Relaxed structures from a DFT study of interstitial F at the Sb core of the 30° Shockley partial in GaSb (F-43m)

They can include metastable forms and reference structures, such as a clean host or a free molecule. Learned potentials proposed many of the starting structures, and made any amorphous part.

The defect in the dipole's cell (FGa288Sb288, charge +1), relaxed in r2SCAN:
577
Lattice="23.1983 -21.2788 1.0439 21.9976 21.2788 -0.9209 0 0 17.3492" pbc="T T T"
Sb 13.517 10.176 -0.388
Ga 16.041 11.049 -0.251
Ga 31.08 11.078 -0.317
Sb 18.604 6.636 -0.199
Sb 26.131 6.626 -0.167
Ga 21.113 7.51 -0.166
Ga 28.627 7.508 -0.223
Sb 21.086 10.168 -0.182
Sb 28.596 10.162 -0.231
Ga 23.592 11.048 -0.178
Sb 16.07 13.715 -0.22
Ga 26.097 14.594 -0.173
Sb 23.709 3.085 -0.078
Ga 18.668 3.979 -0.126
Ga 26.203 3.972 -0.105
Sb 23.597 13.706 -0.14
Ga 18.591 14.592 -0.15
Sb 18.66 17.253 -0.057
Sb 26.133 17.25 -0.092
Ga 21.181 18.152 -0.034
Ga 16.43 0.442 0.059
Ga 23.831 0.43 0.054
Sb 13.98 -0.465 0.175
Ga 14.022 -3.127 0.294
Ga 29.07 -3.098 0.267
Sb 31.696 -7.506 0.435
Sb 34.229 -3.881 0.435
Ga 11.61 -6.784 0.493
Ga 34.213 -6.568 0.536
Sb 11.607 -4.169 0.53
Sb 9.084 -7.569 0.634
Ga 6.626 -3.121 0.768
Ga 36.774 -3.042 0.93
Sb 6.695 -0.45 0.963
Ga 4.249 0.469 1.032
Sb 44.59 -0.459 1.188
Ga 42.116 0.445 1.256
Sb 4.577 3.115 1.306
Sb 36.936 -0.397 1.416
Ga 7.137 3.976 1.385
Sb 7.188 6.641 1.486
Ga 37.321 4.054 1.626
Sb 37.36 6.692 1.664
Ga 9.724 7.495 1.693
Sb 10.284 -0.652 1.816
Sb 12.355 3.021 1.841
Sb 34.836 3.216 1.83
Ga 32.365 7.569 1.8
Sb 32.344 10.208 1.824
Ga 12.258 11.093 1.753
Ga 14.853 3.964 1.95
Sb 14.808 6.627 1.862
Sb 29.89 6.637 1.936
Sb 17.31 10.173 1.931
Ga 27.343 11.043 1.945
Ga 29.952 3.981 2.007
Sb 22.373 6.625 2.012
Ga 17.324 7.511 1.954
Ga 24.875 7.505 2.002
Sb 24.844 10.161 1.988
Ga 19.824 11.05 1.984
Sb 19.841 13.711 2.023
Sb 27.337 13.695 1.977
Ga 22.351 14.596 2.038
Sb 32.524 -0.439 2.131
Sb 19.94 3.09 2.067
Sb 27.466 3.089 2.066
Ga 22.442 3.969 2.077
Sb 22.408 17.256 2.13
Ga 24.916 18.154 2.102
Sb 25.134 -0.454 2.212
Ga 20.089 0.439 2.241
Ga 27.627 0.433 2.169
Ga 22.77 -17.268 2.349
Sb 17.601 -0.448 2.283
Ga 12.62 0.391 2.286
Sb 20.266 -18.168 2.387
Sb 22.841 -14.611 2.436
Ga 25.353 -13.727 2.446
Ga 22.836 -6.643 2.443
Sb 22.773 -3.987 2.371
Ga 17.747 -3.103 2.395
Ga 25.277 -3.108 2.376
Ga 17.854 -13.709 2.499
Sb 17.859 -11.058 2.524
Sb 25.376 -11.067 2.478
Ga 20.358 -10.177 2.477
Ga 27.892 -10.19 2.524
Sb 20.334 -7.523 2.458
Sb 27.883 -7.529 2.496
Ga 15.312 -6.651 2.534
Sb 15.262 -3.997 2.475
Sb 30.356 -3.982 2.479
Ga 32.866 -3.057 2.532
Ga 30.398 -6.643 2.578
Ga 10.325 -3.148 2.633
Sb 32.945 -11.102 2.687
Ga 12.851 -10.209 2.659
Sb 12.83 -7.567 2.682
Sb 35.478 -7.505 2.74
Ga 34.811 0.704 2.668
Ga 7.832 -6.7 2.822
Sb 7.855 -4.061 2.886
Ga 38.01 -6.658 2.981
Sb 38.066 -3.995 3.073
Ga 8.194 0.419 3.051
Ga 40.613 -3.131 3.162
Sb 3.065 -0.455 3.208
Ga 0.589 0.453 3.285
Sb 40.886 -0.475 3.408
Ga 38.418 0.391 3.518
Sb 8.432 3.056 3.547
Sb 38.543 3.081 3.739
Ga 36.116 7.562 3.849
Ga 10.993 3.883 3.921
Sb 10.997 6.574 3.896
Ga 33.631 4.171 3.989
Sb 33.594 6.779 3.981
Ga 13.514 7.497 4.004
Sb 13.518 10.177 3.95
Ga 31.097 11.06 4.019
Sb 18.595 6.627 4.139
Ga 28.637 7.519 4.11
Sb 28.6 10.171 4.104
Ga 16.038 11.057 4.088
Sb 16.06 13.725 4.121
Sb 16.146 3.084 4.16
Sb 31.213 3.091 4.159
Ga 18.659 3.968 4.215
Ga 26.206 3.97 4.23
Sb 26.142 6.626 4.167
Ga 21.106 7.506 4.172
Sb 21.085 10.165 4.154
Ga 23.592 11.049 4.159
Sb 23.605 13.709 4.195
Ga 18.583 14.594 4.194
Ga 26.109 14.598 4.163
Sb 26.16 17.258 4.245
Ga 31.282 0.408 4.31
Sb 23.714 3.087 4.256
Sb 18.642 17.255 4.294
Ga 21.161 18.151 4.31
Sb 21.392 -0.45 4.394
Sb 28.812 -0.456 4.392
Ga 16.278 0.436 4.424
Ga 23.879 0.434 4.372
Sb 24.006 -18.162 4.513
Ga 26.531 -17.266 4.524
Ga 21.51 -3.105 4.529
Sb 13.778 -0.476 4.537
Ga 19.024 -17.273 4.571
Sb 26.604 -14.607 4.618
Ga 21.591 -13.726 4.612
Sb 21.607 -11.067 4.643
Ga 24.114 -10.185 4.642
Sb 24.096 -7.528 4.621
Ga 26.607 -6.653 4.65
Ga 19.078 -6.645 4.627
Sb 19.018 -3.991 4.559
Sb 26.549 -3.996 4.568
Ga 14.001 -3.122 4.646
Ga 29.056 -3.102 4.61
Sb 19.09 -14.615 4.651
Ga 29.13 -13.729 4.685
Sb 29.163 -11.063 4.707
Ga 16.609 -10.179 4.702
Sb 16.584 -7.53 4.687
Sb 14.121 -11.083 4.793
Ga 31.688 -10.182 4.828
Sb 31.702 -7.504 4.771
Ga 11.549 -6.636 4.84
Sb 34.248 -3.883 4.769
Ga 34.221 -6.57 4.87
Sb 11.511 -3.97 4.851
Sb 9.075 -7.571 4.973
Ga 6.672 -3.138 5.096
Ga 36.816 -3.085 5.246
Sb 6.909 -0.472 5.224
Ga 34.896 0.699 5.181
Ga 4.418 0.452 5.341
Sb 44.515 -0.458 5.552
Ga 42.034 0.447 5.639
Sb 4.601 3.111 5.636
Sb 37.179 -0.467 5.7
Ga 7.147 3.98 5.702
Sb 7.195 6.644 5.812
Ga 37.347 4.058 5.919
Sb 37.37 6.694 5.994
Ga 9.728 7.498 6.025
Sb 34.877 3.196 6.08
Ga 12.257 11.095 6.091
Sb 12.316 3.019 6.186
Sb 14.797 6.614 6.204
Ga 32.358 7.576 6.184
Sb 32.343 10.212 6.184
Ga 14.84 3.944 6.292
Ga 29.943 3.985 6.306
Sb 22.376 6.625 6.346
Sb 29.883 6.64 6.275
Ga 17.316 7.501 6.291
Ga 24.877 7.503 6.334
Sb 17.307 10.165 6.265
Sb 24.842 10.158 6.324
Ga 19.823 11.043 6.32
Ga 27.341 11.036 6.285
Sb 27.329 13.687 6.322
Sb 32.747 -0.382 6.414
Sb 19.947 3.09 6.4
Sb 27.46 3.088 6.406
Ga 22.447 3.969 6.413
Sb 19.844 13.704 6.356
Ga 22.354 14.593 6.37
Ga 24.919 18.157 6.428
Ga 20.121 0.438 6.537
Sb 22.413 17.253 6.457
Sb 17.641 -0.456 6.554
Sb 25.101 -0.458 6.575
Ga 27.579 0.433 6.55
Sb 20.252 -18.166 6.73
Ga 22.761 -17.266 6.691
Sb 22.771 -3.989 6.712
Ga 17.756 -3.109 6.718
Ga 25.273 -3.111 6.717
Sb 22.836 -14.609 6.776
Ga 17.861 -13.706 6.83
Ga 25.348 -13.72 6.785
Sb 25.377 -11.061 6.815
Ga 20.359 -10.177 6.816
Sb 20.333 -7.523 6.8
Sb 27.893 -7.519 6.833
Ga 22.834 -6.645 6.784
Sb 15.275 -4.012 6.797
Sb 30.38 -3.959 6.81
Ga 12.561 0.41 6.76
Sb 17.861 -11.056 6.862
Ga 27.895 -10.182 6.864
Sb 12.839 -7.581 6.949
Ga 15.323 -6.665 6.86
Ga 30.412 -6.626 6.911
Ga 32.895 -3.019 6.854
Sb 32.946 -11.101 7.024
Ga 12.854 -10.22 6.961
Sb 35.473 -7.503 7.082
Ga 10.315 -3.25 7.134
Ga 7.824 -6.716 7.166
Ga 38.002 -6.654 7.332
Sb 7.822 -4.078 7.256
Sb 38.046 -3.989 7.44
Ga 40.587 -3.118 7.513
Sb 3.102 -0.45 7.48
Ga 7.942 0.465 7.507
Ga 0.628 0.456 7.568
Sb 10.297 -0.669 7.784
Sb 40.764 -0.453 7.799
Sb 8.395 3.082 7.896
Ga 38.276 0.481 7.951
Sb 38.512 3.14 8.09
Sb 10.986 6.577 8.237
Ga 36.116 7.559 8.182
Ga 10.979 3.889 8.274
Ga 33.646 4.008 8.302
Sb 33.629 6.664 8.307
Ga 13.509 7.497 8.342
Sb 13.516 10.176 8.286
Sb 28.594 10.158 8.443
Ga 16.041 11.049 8.423
Ga 31.078 11.07 8.36
Sb 16.169 3.083 8.494
Sb 31.179 3.119 8.486
Ga 18.67 3.979 8.547
Sb 18.604 6.635 8.475
Sb 26.131 6.625 8.507
Ga 21.113 7.509 8.508
Ga 28.627 7.506 8.451
Sb 21.085 10.167 8.493
Ga 23.592 11.046 8.497
Sb 16.069 13.715 8.454
Sb 23.594 13.705 8.535
Ga 18.59 14.592 8.524
Ga 26.095 14.591 8.503
Ga 31.408 0.475 8.557
Sb 23.711 3.084 8.595
Ga 26.204 3.971 8.569
Sb 26.124 17.248 8.586
Sb 18.658 17.252 8.617
Ga 21.178 18.152 8.64
Sb 21.35 -0.452 8.741
Sb 28.914 -0.447 8.69
Ga 16.458 0.443 8.73
Ga 23.837 0.43 8.724
Sb 24.014 -18.161 8.843
Sb 14.014 -0.483 8.822
Ga 19.019 -17.269 8.916
Ga 26.538 -17.266 8.853
Sb 26.608 -14.608 8.949
Sb 19.008 -3.99 8.898
Sb 26.559 -3.987 8.904
Ga 21.502 -3.106 8.868
Ga 29.07 -3.098 8.941
Sb 19.085 -14.61 8.991
Ga 21.587 -13.725 8.952
Ga 29.135 -13.738 9.02
Sb 21.61 -11.066 8.982
Sb 29.163 -11.07 9.044
Ga 16.6 -10.188 9.04
Ga 24.116 -10.183 8.981
Sb 16.573 -7.536 9.028
Sb 24.103 -7.524 8.958
Ga 19.068 -6.646 8.966
Ga 26.614 -6.646 8.985
Ga 14.035 -3.147 8.975
Sb 14.103 -11.073 9.127
Sb 31.695 -7.505 9.111
Sb 34.229 -3.881 9.11
Ga 31.686 -10.183 9.165
Ga 11.615 -6.825 9.168
Ga 34.213 -6.567 9.211
Sb 11.624 -4.214 9.179
Sb 9.081 -7.577 9.311
Ga 6.612 -3.121 9.441
Ga 36.774 -3.041 9.604
Sb 6.654 -0.448 9.619
Ga 4.217 0.477 9.721
Sb 44.584 -0.459 9.854
Ga 42.111 0.446 9.926
Sb 4.572 3.119 9.985
Sb 36.937 -0.396 10.09
Ga 7.135 3.977 10.065
Sb 7.186 6.642 10.162
Ga 37.321 4.054 10.3
Sb 37.36 6.692 10.339
Ga 9.722 7.496 10.37
Ga 12.257 11.093 10.428
Sb 12.363 3.04 10.506
Sb 34.836 3.216 10.505
Sb 14.811 6.632 10.536
Ga 32.364 7.565 10.474
Sb 32.345 10.203 10.499
Ga 14.868 3.97 10.624
Sb 29.889 6.635 10.61
Ga 17.327 7.513 10.629
Sb 17.31 10.174 10.606
Ga 27.343 11.041 10.62
Sb 10.366 -0.676 10.717
Sb 19.945 3.091 10.74
Sb 27.465 3.088 10.741
Ga 29.951 3.979 10.681
Sb 22.375 6.626 10.686
Ga 24.876 7.505 10.676
Sb 24.844 10.16 10.662
Ga 19.825 11.05 10.658
Sb 19.839 13.711 10.697
Sb 27.336 13.693 10.653
Ga 22.349 14.595 10.713
Sb 32.523 -0.439 10.807
Ga 27.626 0.433 10.844
Ga 22.445 3.97 10.751
Sb 22.402 17.254 10.805
Ga 24.907 18.153 10.78
Sb 17.631 -0.452 10.947
Sb 25.134 -0.454 10.887
Ga 12.735 0.432 10.939
Ga 20.111 0.44 10.909
Ga 22.768 -17.267 11.023
Sb 22.774 -3.987 11.046
Sb 20.264 -18.167 11.061
Sb 22.839 -14.61 11.111
Ga 25.351 -13.726 11.12
Sb 20.334 -7.523 11.133
Ga 22.836 -6.643 11.118
Ga 17.758 -3.108 11.066
Ga 25.278 -3.108 11.051
Ga 17.854 -13.709 11.174
Sb 17.859 -11.059 11.2
Sb 25.375 -11.067 11.153
Ga 20.358 -10.178 11.152
Ga 27.892 -10.19 11.201
Sb 27.882 -7.529 11.172
Ga 15.321 -6.664 11.206
Sb 15.277 -4.01 11.15
Sb 30.356 -3.981 11.154
Ga 32.865 -3.056 11.207
Ga 12.859 -10.234 11.329
Sb 12.847 -7.598 11.35
Ga 30.398 -6.642 11.253
Ga 10.345 -3.263 11.294
Ga 34.811 0.704 11.343
Sb 32.944 -11.101 11.362
Sb 35.478 -7.505 11.414
Ga 7.831 -6.703 11.499
Sb 7.844 -4.061 11.559
Ga 38.009 -6.658 11.655
Sb 38.065 -3.995 11.748
Ga 8.11 0.431 11.709
Ga 40.611 -3.13 11.837
Sb 3.029 -0.457 11.884
Ga 0.562 0.456 11.957
Sb 40.886 -0.475 12.081
Ga 38.418 0.391 12.192
Sb 8.442 3.052 12.219
Sb 38.542 3.083 12.415
Ga 36.117 7.56 12.527
Ga 11.007 3.877 12.602
Sb 10.998 6.57 12.569
Sb 13.518 10.178 12.624
Ga 33.631 4.17 12.665
Sb 33.594 6.778 12.657
Ga 13.516 7.498 12.679
Ga 31.096 11.059 12.692
Sb 16.157 3.086 12.834
Sb 31.212 3.09 12.834
Sb 18.6 6.63 12.813
Sb 26.142 6.626 12.842
Ga 21.109 7.508 12.846
Ga 28.636 7.518 12.784
Sb 21.087 10.167 12.829
Sb 28.6 10.169 12.779
Ga 23.593 11.049 12.834
Ga 16.039 11.058 12.762
Sb 16.059 13.726 12.796
Ga 26.107 14.598 12.837
Sb 23.714 3.087 12.931
Ga 18.666 3.972 12.888
Ga 26.206 3.969 12.905
Sb 23.604 13.709 12.869
Ga 18.582 14.594 12.869
Sb 26.161 17.257 12.917
Ga 23.88 0.434 13.049
Ga 31.281 0.408 12.986
Sb 18.64 17.255 12.97
Ga 21.158 18.151 12.986
Sb 28.81 -0.456 13.068
Sb 21.394 -0.45 13.073
Ga 16.322 0.436 13.082
Sb 24 -18.161 13.188
Ga 19.023 -17.273 13.246
Ga 26.525 -17.262 13.202
Sb 19.02 -3.991 13.236
Sb 26.548 -3.995 13.244
Ga 21.512 -3.104 13.205
Sb 13.839 -0.476 13.189
Sb 19.089 -14.615 13.326
Sb 26.601 -14.605 13.293
Ga 21.589 -13.725 13.287
Sb 21.606 -11.066 13.319
Ga 24.113 -10.185 13.317
Sb 24.095 -7.527 13.297
Ga 26.606 -6.652 13.325
Ga 19.079 -6.645 13.303
Ga 14.011 -3.129 13.312
Ga 29.055 -3.102 13.286
Ga 29.129 -13.732 13.363
Sb 29.163 -11.065 13.383
Ga 16.609 -10.181 13.378
Sb 16.586 -7.531 13.366
Sb 31.701 -7.505 13.447
Sb 34.248 -3.884 13.444
Sb 14.123 -11.086 13.474
Ga 31.688 -10.183 13.504
Ga 11.569 -6.674 13.501
Ga 34.221 -6.57 13.545
Sb 11.539 -4.024 13.51
Sb 9.08 -7.573 13.646
F 10.1 -0.632 13.74
Ga 6.67 -3.124 13.771
Ga 36.816 -3.085 13.921
Sb 6.85 -0.459 13.888
Ga 34.898 0.698 13.857
Ga 4.373 0.452 14.011
Sb 44.507 -0.459 14.231
Ga 42.029 0.447 14.317
Sb 4.594 3.108 14.31
Sb 37.181 -0.468 14.375
Ga 7.149 3.963 14.382
Sb 7.196 6.633 14.487
Ga 37.347 4.059 14.596
Sb 37.369 6.695 14.674
Ga 9.728 7.491 14.701
Sb 34.877 3.196 14.756
Ga 12.257 11.094 14.766
Sb 12.343 3.041 14.861
Sb 14.806 6.627 14.878
Sb 29.883 6.641 14.95
Ga 32.358 7.578 14.859
Sb 17.31 10.171 14.94
Sb 32.343 10.214 14.858
Ga 14.858 3.963 14.966
Ga 29.943 3.985 14.981
Sb 22.376 6.625 15.021
Ga 17.324 7.51 14.966
Ga 24.877 7.503 15.009
Sb 24.842 10.158 14.999
Ga 19.826 11.047 14.994
Ga 27.34 11.035 14.959
Sb 19.845 13.707 15.03
Sb 27.328 13.685 14.995
Ga 22.355 14.594 15.045
Sb 32.747 -0.382 15.089
Sb 19.947 3.091 15.077
Sb 27.459 3.089 15.082
Ga 22.446 3.969 15.088
Sb 22.415 17.253 15.131
Ga 24.922 18.156 15.102
Sb 17.64 -0.453 15.238
Ga 20.12 0.439 15.217
Ga 27.578 0.433 15.227
Sb 25.098 -0.457 15.253
Sb 20.25 -18.167 15.405
Ga 22.758 -17.266 15.367
Sb 22.769 -3.988 15.39
Ga 17.755 -3.106 15.394
Ga 25.271 -3.11 15.393
Ga 12.664 0.444 15.392
Sb 22.835 -14.609 15.451
Ga 17.86 -13.705 15.507
Ga 25.346 -13.72 15.461
Sb 17.86 -11.055 15.54
Sb 25.377 -11.06 15.49
Ga 20.358 -10.176 15.493
Ga 27.895 -10.182 15.539
Sb 20.331 -7.522 15.478
Sb 27.893 -7.519 15.508
Ga 15.321 -6.66 15.535
Ga 22.833 -6.644 15.46
Sb 15.273 -4.006 15.475
Sb 30.38 -3.959 15.485
Ga 32.895 -3.019 15.529
Ga 12.855 -10.218 15.643
Sb 12.84 -7.58 15.634
Ga 30.412 -6.626 15.586
Sb 32.946 -11.105 15.698
Sb 35.473 -7.505 15.756
Ga 7.821 -6.715 15.837
Ga 10.331 -3.299 15.777
Sb 10.293 -0.668 15.811
Sb 7.824 -4.078 15.923
Ga 38.001 -6.655 16.007
Sb 38.046 -3.99 16.115
Ga 40.587 -3.118 16.189
Sb 3.091 -0.452 16.161
Ga 0.622 0.456 16.249
Ga 7.944 0.461 16.171
Sb 40.765 -0.454 16.478
Ga 38.277 0.48 16.628
Sb 8.409 3.073 16.575
Sb 38.513 3.139 16.766
Sb 10.989 6.571 16.911
Ga 36.114 7.565 16.861
Ga 10.992 3.88 16.959
Ga 33.646 4.01 16.977
Sb 33.629 6.666 16.982
Ga 13.509 7.497 17.017
Ga 31.408 0.476 17.232
Sb 16.166 3.086 17.172
Sb 31.179 3.119 17.161
Sb 21.341 -0.45 17.424
Sb 28.915 -0.447 17.365
Sb 24.014 -18.161 17.517
Ga 26.538 -17.265 17.528
Ga 21.497 -3.104 17.544
Ga 19.019 -17.269 17.592
Sb 26.608 -14.608 17.624
Ga 21.587 -13.725 17.627
Sb 24.103 -7.524 17.633
Ga 19.064 -6.642 17.643
Sb 19.002 -3.986 17.577
Sb 26.559 -3.986 17.578
Sb 19.085 -14.611 17.667
Ga 29.137 -13.741 17.693
Sb 21.61 -11.066 17.657
Sb 29.164 -11.072 17.717
Ga 16.597 -10.182 17.717
Ga 24.117 -10.183 17.656
Sb 16.568 -7.529 17.706
Ga 26.614 -6.645 17.66
Sb 14.1 -11.066 17.811
Ga 31.687 -10.185 17.839
